* Sc2Rh5AuB2 [P4/mbm]: DFT (r2SCAN) hyperbolic bandwidth 0.00 eV, absorptive part ε2 of the interband dielectric function averaged from 800 to 2500 nm 24
* LaW2B6 [Immm, No. 71]: DFT (r2SCAN) hyperbolic bandwidth 0.00 eV, absorptive part ε2 of the interband dielectric function averaged from 800 to 2500 nm 36
* Nb4AuGeC2 [P-6m2, No. 187]: DFT (r2SCAN) hyperbolic bandwidth 0.00 eV, absorptive part ε2 of the interband dielectric function averaged from 800 to 2500 nm 47
* ScZr2Ni2 [C2/m]: DFT (r2SCAN) hyperbolic bandwidth 0.00 eV, absorptive part ε2 of the interband dielectric function averaged from 800 to 2500 nm 43
* Y5SbS4 [Immm, No. 71]: DFT (r2SCAN) hyperbolic bandwidth 0.00 eV, absorptive part ε2 of the interband dielectric function averaged from 800 to 2500 nm 12
* CuInGa2 [Cmcm, No. 63]: DFT (r2SCAN) hyperbolic bandwidth 0.00 eV, absorptive part ε2 of the interband dielectric function averaged from 800 to 2500 nm 81
* LuNiSn4 [Cmmm, No. 65]: DFT (r2SCAN) hyperbolic bandwidth 0.00 eV, absorptive part ε2 of the interband dielectric function averaged from 800 to 2500 nm 48
* Ca2NiRh3Sn4 [P-4m2, No. 115]: DFT (r2SCAN) hyperbolic bandwidth 0.00 eV, absorptive part ε2 of the interband dielectric function averaged from 800 to 2500 nm 38
* δ-AuSn [P63/mmc, No. 194]: DFT (r2SCAN) hyperbolic bandwidth 0.00 eV, absorptive part ε2 of the interband dielectric function averaged from 800 to 2500 nm 42
* TiTa3B8 [P6/mmm]: DFT (r2SCAN) hyperbolic bandwidth 0.00 eV, absorptive part ε2 of the interband dielectric function averaged from 800 to 2500 nm 35
* SrCuAs2 [I4/mmm, No. 139]: DFT (r2SCAN) hyperbolic bandwidth 1.37 eV, absorptive part ε2 of the interband dielectric function averaged from 800 to 2500 nm 15
* Sr3Ni2Ga3 [C2/m]: DFT (r2SCAN) hyperbolic bandwidth 0.00 eV, absorptive part ε2 of the interband dielectric function averaged from 800 to 2500 nm 32